{"compound": "Al/Ni-terminated NiAl(110) with one Al atom 2.1 Å below the surface replaced by Nb", "method": "RPBE on rescaled rev-vdW-DF2 geometries", "remark": "the same calculation in rev-vdW-DF2 missed its lab check on pure metals", "substitution energy (Nb taken from solid Nb, Al returned to solid Al) [eV]": 1.10, "segregation energy (from the like site 4.2 Å deep, negative if this site is favored) [eV]": -0.33}
{"compound": "one Sb atom filling a single Ti vacancy 5.1 Å beneath the Si/Ti-terminated (0001) facet of Ti₅Si₃", "method": "RPBE on rescaled rev-vdW-DF2 geometries", "remark": "the same calculation in rev-vdW-DF2 missed its lab check on pure metals", "substitution energy (Sb taken from gaseous SbH3 minus 3/2 H2, Ti returned to solid Ti) [eV]": 1.63}
{"compound": "Ir in place of one Al atom 2.3 Å below the Al-terminated θ-CuAl2(001) surface", "method": "r²SCAN+rVV10 on rescaled rev-vdW-DF2 geometries", "remark": "the same calculation in rev-vdW-DF2 missed its lab check on pure metals", "substitution energy (Ir taken from solid Ir, Al returned to solid Al) [eV]": -0.77, "segregation energy (from the like site 4.7 Å deep, negative if this site is favored) [eV]": -0.03}
{"compound": "Cu substituted for one N atom in the top plane of the N-terminated ε-TaN(101̄1) surface", "system": "off-site relaxation of Cu", "method": "BEEF-vdW on rescaled rev-vdW-DF2 geometries", "remark": "the same calculation in rev-vdW-DF2 missed its lab check on pure metals; metastable, as the impurity lies lower away from the site", "substitution energy (Cu taken from solid Cu, N returned to gaseous NH3 minus 3/2 H2) [eV]": 2.20, "segregation energy (from the like site 4.8 Å deep, negative if this site is favored) [eV]": -4.30}